- GaAl (R-3m), Hg substituting for Ga, 1 in 25: PBEsol (remark: doubtful) density of states N(E) averaged over approximately EF ± 0.4 eV 0.367 states/eV per atom
- In2Ni3S2 shandite, neutral N at an interstitial site (N_i), cell size N_atoms = 28: PBEsol density of states N(E) averaged over approximately EF ± 0.4 eV 0.479 states/eV per atom
- TaMoN2 (P-3m1), neutral Ta-on-Mo antisite (site 1 of 2), 32-atom cell: r2SCAN density of states N(E) averaged over approximately EF ± 0.4 eV 0.398 states/eV per atom
- TiSiGe (C2/m): PBEsol density of states N(E) averaged over approximately EF ± 0.4 eV 0.331 states/eV per atom
- bcc Fe (Im-3m), Hf substituting for Fe, 6.25% Hf: PBE density of states N(E) averaged over approximately EF ± 0.4 eV 0.889 states/eV per atom, spin polarization around the Fermi energy 13.75 %, total spin magnetic moment of the cell 32.02 μB, largest on-site spin moment 2.358 μB
- Al4CuIr (R-3m), substitutional Fe impurity at the Ir site (Fe_Ir), 1 out of 4: r2SCAN density of states N(E) averaged over approximately EF ± 0.4 eV 0.384 states/eV per atom
- Mo3NbS3Se5 (Pm): LDA+SOC (remark: doubtful) density of states N(E) averaged over approximately EF ± 0.4 eV 0.265 states/eV per atom
- NiPdSi2 (P21/m): PBEsol density of states N(E) averaged over approximately EF ± 0.4 eV 0.324 states/eV per atom
- Zn2SrSb2 (P-3m1): PBEsol density of states N(E) averaged over approximately EF ± 0.4 eV 0.062 states/eV per atom
- Pd2SrAs2 (I4/mmm), neutral Sr vacancy (V_Sr), cell size N_atoms = 25: PBE density of states N(E) averaged over approximately EF ± 0.4 eV 0.512 states/eV per atom
- Al3InN2As2 (P3m1): PBE density of states N(E) averaged over approximately EF ± 0.4 eV 0.103 states/eV per atom
- AlGaAu (I-4m2), substitutional Li impurity at the Ga site (Li_Ga), biaxial ε∥ = +4.5% on (001), doping level 1/8: LDA density of states N(E) averaged over approximately EF ± 0.4 eV 0.330 states/eV per atom
- MgZn2-type Ru2Sc: r2SCAN density of states N(E) averaged over approximately EF ± 0.4 eV 0.965 states/eV per atom
- W (Im-3m), Nb substituting for W, 6.25% Nb: r2SCAN density of states N(E) averaged over approximately EF ± 0.4 eV 0.402 states/eV per atom
- SrLi4 (P63/mmc), neutral Li vacancy (V_Li) (next to 12 Li), cell size N_atoms = 30: PBE density of states N(E) averaged over approximately EF ± 0.4 eV 0.641 states/eV per atom
- ZrCuSiAs (P4/nmm), neutral Si-on-Cu antisite, 32-atom cell: PBE density of states N(E) averaged over approximately EF ± 0.4 eV 0.316 states/eV per atom